Simulation summary

orthorhombic Hg$_3$S$_2$Se [Cmc2$_1$] | HISS+SOC | calculated VBM–CBM gap: 0.58 eV
monoclinic HfPt$_2$S$_3$Se$_3$ [Cm], two-dimensional crystal, 1 layer | HSE03 | calculated VBM–CBM gap: 1.31 eV
rocksalt YS(0 0 1), 10.9 Å film | HSE | calculated VBM–CBM gap: 0.00 eV [measured: bulk YS (Fm-3m): band gap = 0 eV (a metal, no gap)]
hexagonal Hf$_2$GaN(10$\bar{1}$0) [P6$_3$/mmc], 11.0 Å film | HSE12 | calculated VBM–CBM gap: 0.00 eV
In2Te3 [R-3c], (0001) surface, 6.7 Å film | HSE | calculated VBM–CBM gap: 0.81 eV [measured: bulk In2Te3 (α, F-43m): band gap = 1.1 eV (298 K)]
orthorhombic YAsS(0 1 0) [Pnma], 3.8 Å film | HISS | calculated VBM–CBM gap: 1.36 eV
orthorhombic La$_5$FeAg$_2$(0 1 0) [Pbam], 6.1 Å film | AM05 | calculated VBM–CBM gap: 0.00 eV
orthorhombic MgPb$_2$SSe$_2$(0 1 0) [Imm2], 5.9 Å film | HISS | calculated VBM–CBM gap: 1.87 eV
monoclinic HfSeTe [Pm], two-dimensional crystal, 2 layers | HSE06+D3(BJ) (remark: doubtful) | calculated VBM–CBM gap: 0.36 eV
PdCuZnAl [F-43m], (110) surface, 4.2 Å film | HSE | calculated VBM–CBM gap: 0.00 eV
tetragonal K$_2$MgGeSe$_4$(1 0 0) [I$\bar{4}$2m], 11.9 Å film | HSE | calculated VBM–CBM gap: 3.20 eV
monoclinic NaLiV$_2$Se$_4$ [C2/m] | GW (G0W0 from r2SCAN) | calculated VBM–CBM gap: 0.70 eV
orthorhombic PtPd$_5$GeSi$_2$(0 1 0) [Amm2], 22.3 Å film | GGA-PBEsol | calculated VBM–CBM gap: 0.00 eV
tetragonal BaAg$_2$Ge$_2$ [I4/mmm] | HSE | calculated VBM–CBM gap: 0.00 eV
TlTaSe3 [Pnma] | HSE | calculated VBM–CBM gap: 0.90 eV
orthorhombic LaAlGe$_2$(0 0 1) [Cmcm], 7.1 Å film | HSE | calculated VBM–CBM gap: 0.00 eV
PtNiAl2, (110) film, about 8 Å thick, with Ti for the outermost Al | HSE | calculated VBM–CBM gap: 0.00 eV
RbCa2Cl5 [Immm], (100) surface, 6.3 Å film | HSE12 | calculated VBM–CBM gap: 5.55 eV
rhombohedral LaPdGaAl(11$\bar{2}$0) [R3m], 6.4 Å film | HSE | calculated VBM–CBM gap: 0.00 eV
orthorhombic Ga$_3$NP$_2$(0 1 0) [Imm2], 10.9 Å film | HSE | calculated VBM–CBM gap: 1.16 eV
trigonal TiSiC$_2$(11$\bar{2}$0) [P3m1], 8.1 Å film | HSE | calculated VBM–CBM gap: 1.79 eV
tetragonal Cd$_2$SiGeP$_4$ [I$\bar{4}$] | HSE | calculated VBM–CBM gap: 2.13 eV
tetragonal TaCo$_2$Ni [I$\bar{4}$m2] | LDA | calculated VBM–CBM gap: 0.00 eV
LaY4Al2 [R-3m], (10-11) surface, 4.5 Å film | HISS | calculated VBM–CBM gap: 0.00 eV
cubic TaW$_2$Mo [Fm$\bar{3}$m] | PBEsol+DMFT | calculated VBM–CBM gap: 0.00 eV
tetragonal Ir$_8$Pd(0 0 1) [I4/mmm], 7.7 Å film | GGA-PBEsol | calculated VBM–CBM gap: 0.00 eV
monoclinic Hf$_4$ZrS$_5$Se$_5$ [Cm], two-dimensional crystal, 2 layers | optB88-vdW | calculated VBM–CBM gap: 0.76 eV
Co2Ni4Al9 [R3] | HSE | calculated VBM–CBM gap: 0.00 eV
monoclinic Cs$_2$SrZn$_2$S$_4$(1 1 0) [C2/m], 11.8 Å film | HISS | calculated VBM–CBM gap: 3.92 eV
tetragonal PrRuGe [P4/nmm] | r²SCAN | calculated VBM–CBM gap: 0.00 eV
hexagonal ScPtSn(11$\bar{2}$0) [P6$_3$mc], 9.0 Å film | MGGAC | calculated VBM–CBM gap: 0.00 eV
Nb4CrSi3, (101) film, about 9 Å thick, with Hf for the outermost Nb | HSE | calculated VBM–CBM gap: 0.00 eV